Simulation summary

When the (101̄0) hexagonal RbMgCl₃ surface (P6₃/mmc) (terminated by half a plane of Rb₂Cl₂ over 2 Cl) is calculated with r2SCAN+rVV10, the outward displacement of the outermost Rb atoms relative to the slab centre is -0.30 Å and the outward displacement of the outermost Cl atoms relative to the slab centre is -0.07 Å.